Task: estimate the DFT (PBE) result for Cd5ZnTe6 (C2/m).
Answer: theoretical band gap 0.00 eV